DFT results

compound  system  functional  remark  result
MoRh3/ZnTe(001) Schottky contact  -  r2SCAN with HSE06 band edges  this method failed its lab check  electron injection barrier 1.54 eV; hole injection barrier 0.41 eV
ZrRuSi/3C-SiC(100) Schottky contact  -  r2SCAN with HSE06 band edges  this method failed its lab check  electron injection barrier 0.35 eV; hole injection barrier 1.87 eV
body-centered cubic Mo(110)/cubic GaP(110) interface  -  r2SCAN+rVV10  -  minimum interfacial distance 2.39 Å; interfacial dipole energy 0.20 eV
N in place of Si at the interface of Ti5Si3(0001) on Si(111)  1.95×10¹⁴ per cm²  DFT (r2SCAN)  another sort of site lies lower; a lone dopant may differ; an idealized interface; this method failed its lab check  ΔΦBn (doped − undoped) -0.08 eV
high-temperature hexagonal BaAl2O4(0001) covered by monoclinic ZrS3(001)  -  r2SCAN+rVV10 with HSE06 band edges  -  VBO (ZrS3 − BaAl2O4) -0.04 eV; CBO (ZrS3 − BaAl2O4) -3.71 eV
P63/mmc Ta2AlC(0001) on P21 HfZrO4(001) [ferroelectric hafnia (100)]  -  r2SCAN+rVV10 with HSE06 band edges  this method failed a lab check: a barrier's change between two metals on one substrate  electron injection barrier 1.19 eV; hole injection barrier 4.53 eV
tetragonal TeO2(101)/trigonal Se(10-10) interface  -  r2SCAN+rVV10  -  work of separation 0.27 J m⁻²; minimum interfacial distance 2.89 Å; interfacial dipole energy 0.18 eV
crystalline Ru3Tc on amorphous ZrO2 with 7 O/nm² between them  -  DFT (r2SCAN)  a learned potential made the glass; this method failed its lab check  effective work function 5.247 eV
Pd(111)/TeO2(100)  -  r2SCAN+rVV10 with HSE06 band edges  -  electron injection barrier 2.31 eV
SiO2(100) [I-42d]/hexagonal WC(11-20) interface  -  r2SCAN+rVV10  this method missed its lab check  film electronic permittivity (out-of-plane) 2.20
P21/m HfS3(001) on Fm-3m K2SnCl6(110)  -  r2SCAN+rVV10 with HSE06 band edges  -  VBO (HfS3 − K2SnCl6) 1.81 eV; CBO (HfS3 − K2SnCl6) 0.06 eV
interface between Re3Si and a-Al2O3  -  DFT (r2SCAN)  a learned potential made the glass  work function Φ of the detached electrode 4.606 eV; work of separation W_sep without relaxation 1.361 J m⁻²
tetragonal AlGaAs2(001) [zincblende (100)] covered by cubic Rb2O(111)  -  r2SCAN+rVV10 with HSE06 band edges  -  VBO (Rb2O − AlGaAs2) 0.31 eV; CBO (Rb2O − AlGaAs2) 1.30 eV
orthorhombic LaRh(001)/orthorhombic MoO3(100) interface  -  r2SCAN+rVV10  -  minimum interfacial distance 2.01 Å; interfacial dipole energy -4.03 eV
rhombohedral CaCO3(0001) covered by chalcopyrite CuBS2(103)  -  r2SCAN+rVV10 with HSE06 band edges  -  VBO (CuBS2 − CaCO3) 2.38 eV; CBO (CuBS2 − CaCO3) -2.01 eV
I41/amd MoB(001) on I-42m Cu2CdSnTe4(001)  -  r2SCAN+rVV10 with HSE06 band edges  this method failed a lab check: a barrier's change between two metals on one substrate  electron injection barrier 0.42 eV; hole injection barrier 0.09 eV
P63/mmc Ti(10-11) on C2/c BeP2(110)  -  r2SCAN+rVV10  this method failed a lab check: work of separation  work of separation 3.39 J m⁻²
interface between largely disordered Al and a-HfO2, with 7 O/nm² at the interface  -  DFT (r2SCAN)  a learned potential made the glass  work function Φ of the detached electrode 4.615 eV
bcc Cr(100)/chalcopyrite AgAlTe2(110) interface  -  r2SCAN+rVV10  this method failed a lab check: work of separation  work of separation 1.60 J m⁻²
BaSnO3–SrZr0.25Hf0.75O3 heterointerface, (001) orientation, at the in-plane lattice constant of BaSnO3  -  a dielectric-dependent hybrid with spin–orbit coupling  -  VBO (BaSnO3 − SrZr0.25Hf0.75O3) -0.023 eV; computed bandgap of BaSnO3 3.031 eV; computed bandgap of SrZr0.25Hf0.75O3 6.233 eV
crystalline Nb3ZrN4 on amorphous HfO2 with 2 O/nm² between them  -  r2SCAN with HSE06 band edges  a learned potential made the glass; doubtful  hole injection barrier 3.506 eV
orthorhombic PbO(100)/tetragonal Sr4As2O(101) interface  -  r2SCAN+rVV10  -  work of separation 0.50 J m⁻²; minimum interfacial distance 2.79 Å; interfacial dipole energy 0.45 eV
Os(0001)/Sc2O3(110)  -  r2SCAN+rVV10  this method failed a lab check: a work of adhesion's change between two substrates  work of separation 1.62 J m⁻²; adhesion work (no more than twice the surface energy of the metal) 1.62 J m⁻²; contact angle 124 deg
P42/mnm MgF2(101) on Pnma GeS(100)  -  r2SCAN+rVV10 with HSE06 band edges  -  VBO (MgF2 − GeS) -5.55 eV; CBO (MgF2 − GeS) 2.39 eV